First-principles data

Formula; Space group; Case; experiment; Theory; Remark; Result
B2 CoFe; Pm-3m; -; ordered moment 2.9 μB (for Fe); DFT (r2SCAN); -; "density of states within about 0.2 eV of the Fermi level 0.359 states/eV per atom; spin polarisation near the Fermi level -22.60 %; largest spin moment on one atom 3.052 μB"
Al1 Cd1 Zn1; No. 99; -3% uniaxial strain along [110]; -; PBE+D3(BJ); -; "density of states within about 0.2 eV of the Fermi level 0.281 states/eV per atom; mean Fermi velocity 10.23 10⁵ m/s; energy relative to the unstrained cell 5.394 meV/atom; uniaxial stress, positive in tension -3.222 GPa"
PdCd; P-6m2; -; -; DFT (PBE); -; "density of states within about 0.2 eV of the Fermi level 0.410 states/eV per atom; mean Fermi velocity 7.860 10⁵ m/s; shear modulus (Hill average) 29.93 GPa; Young's modulus (Hill average) 81.80 GPa; elastic constant C11 115.8 GPa; elastic constant C12 79.46 GPa"
NbWSSe3; P3m1; +2% biaxial strain in the (0001) plane; -; optB86b-vdW; -; density of states within about 0.2 eV of the Fermi level 0.502 states/eV per atom
Fe1 Li1 Pt2; No. 123; on the lattice of FePt2Ni; -; WC; -; "density of states within about 0.2 eV of the Fermi level 0.745 states/eV per atom; mean Fermi velocity 3.758 10⁵ m/s; spin polarisation near the Fermi level -45.43 %; largest spin moment on one atom 3.110 μB"
Ag2 S1 Se1; No. 166; -; -; DFT (PBE); -; "density of states within about 0.2 eV of the Fermi level 0.553 states/eV per atom; mean Fermi velocity 6.590 10⁵ m/s"
Cd1 Cu2 O4 Sn1; No. 164; +1.6% biaxial strain in the (11-20) plane, other dimensions held; -; DFT (r2SCAN); doubtful: the average over energy may be far from the value at the Fermi level itself, and can even change the other way; density of states within about 0.2 eV of the Fermi level 0.585 states/eV per atom
PbHgSSe; P4/mmm; -; -; rSCAN; -; "density of states within about 0.2 eV of the Fermi level 0.208 states/eV per atom; mean Fermi velocity 7.322 10⁵ m/s"